Simulation summary

HSE gives antimony substituting for selenium (Sb_Se) in triclinic Ge4SeS3 in P-1 (an ordered alloy) a shortest Sb–Ge bond length, q = -1 of 2.67 Å and an off-centre displacement of the Sb atom at charge -1 of 0.17 Å.